Calculated properties

monoclinic InGa2Te3 (C2/m, monoclinic) was studied in PBEsol+D3(BJ), where its theoretical electronic band gap equals 0.7 eV.

C42H24N16Te2 (P-1) was studied in HSE06+D3(BJ) (remark: doubtful: the cell isn't fully relaxed), where its theoretical lowest direct band-gap energy E_dir equals 0.109 eV.

VCdBr4 (C2/m) (spins up-up-down) was studied in HSE06+D3(BJ), where its max. atomic spin moment m_s equals 2.673 μB and its energy relative to the ferromagnetically initialized solution equals 0.323 meV per V atom.

TlPbI2Br (Pmmm) (at 0.5 GPa) was studied in DFT (r2SCAN), where its unit-cell edge length a equals 4.345 angstrom, its b-axis length equals 5.710 angstrom, its length of lattice vector c equals 8.444 angstrom, its mass density equals 5.907 g/cm3, its mean nearest-neighbor separation equals 3.239 angstrom and its minimum first-shell coordination distance d_min of Br equals 2.855 angstrom.